NiKCsCl5 (space group Imm2) | optPBE-vdW (remark: doubtful: the cell and its end members may not have kept one structure) | energy of mixing from K2NiCl5 and Cs2NiCl5 in the I4mm structure: 12.32 meV/atom